{"formula": "clean (100) facet of the cubic polymorph of TaN (distorted structure)", "case": "surface Ta atom (bonded to 5 N, and to F of the adsorbate; 0.7 Å below the adsorbate-free surface's top heavy atom; one of 4 alike) beside reacted octafluorocyclobutane (split into C4F6 (on Ta) and 2 × F (on Ta)), coverage 0.65 per nm²", "xc": "RPBE ΔSCF on r2SCAN+rVV10 geometries", "remark": "its lab check passed, but had no case like this; the thin slab distorts; the surface is metastable, as it has a lower form; the slab is probably too thin, so it may be 0.4 eV off; its calibration, in a metal, may not carry over; other products may be lower", "Ta 4f7/2 core-electron binding energy (CEBE) from EF on a scale anchored to one measured line [eV]": 23.94}